According to DFT-r2SCAN, vacancy-assisted bismuth migration in PtAl2 in Fm-3m, cubic (Al-site substitutional–vacancy pair, vacancy also on the Al site) (remark: not checked against measurements; activation energies built on it missed their lab check) has a migration energy for three-dimensional diffusion of 1.05 eV and a highest saddle-point energy for solute jumps, relative to the most stable solute–vacancy pair of 1.00 eV.